Simulation summary

Crystal & Symmetry & Method & Result & expt. \\
\hline
NaLaHfZrO6 & Cm & r2SCAN & crystallographic density D$_{x}$ 6.574 g/cm3; average nearest-neighbour interatomic distance 2.135 Å; a 9.876 Å; lattice constant b 5.776 Å; lattice constant c 5.728 Å; cell angle beta (conventional cell) 125.3 ° & - \\
monoclinic ordered Sn$_{0.5}$Si$_{0.5}$O$_{2}$ & No. 5 & PBEsol & crystallographic density D$_{x}$ 3.257 g/cm3; average nearest-neighbour interatomic distance 1.758 Å; a 9.061 Å; lattice constant b 5.228 Å; lattice constant c 9.078 Å; cell angle beta (conventional cell) 91.75 ° & - \\
monoclinic ordered In$_{0.5}$Al$_{0.5}$As$_{0.25}$Sb$_{0.75}$ & No. 6 & PBEsol & crystallographic density D$_{x}$ 4.987 g/cm3; average nearest-neighbour interatomic distance 2.636 Å; a 7.244 Å; lattice constant b 4.383 Å; lattice constant c 7.592 Å; cell angle beta (conventional cell) 90.06 ° & - \\
ScZr4AlN2 & P-6m2 & PBEsol & crystallographic density D$_{x}$ 5.698 g/cm3; average nearest-neighbour interatomic distance 2.462 Å; a 3.236 Å; lattice constant c 14.94 Å; mean nearest-neighbour (NN) distance of zirconium for a coordination number of 3 2.251 Å & - \\
monoclinic ordered Si$_{0.25}$Ge$_{0.75}$O$_{2}$ & No. 5 & PBE & crystallographic density D$_{x}$ 3.325 g/cm3; average nearest-neighbour interatomic distance 1.709 Å; a 7.205 Å; lattice constant b 7.196 Å; lattice constant c 7.203 Å; cell angle beta (conventional cell) 90.10 ° & - \\
bcc K & - & PBE & crystallographic density D$_{x}$ 0.882 g/cm3 & density = 0.86 g/cm³ (cubic, 293 K) \\
Ba2ZrRuO6 & Fm-3m & PBEsol & crystallographic density D$_{x}$ 6.881 g/cm3; average nearest-neighbour interatomic distance 2.181 Å; a 8.160 Å; mean nearest-neighbour (NN) distance of barium for a coordination number of 12 2.885 Å & - \\
monoclinic VMn$_{2}$PO$_{7}$ & No. 8 & PBEsol & crystallographic density D$_{x}$ 3.966 g/cm3; average nearest-neighbour interatomic distance 1.694 Å; a 6.358 Å; lattice constant b 8.511 Å; lattice constant c 4.818 Å; cell angle beta (conventional cell) 102.7 ° & - \\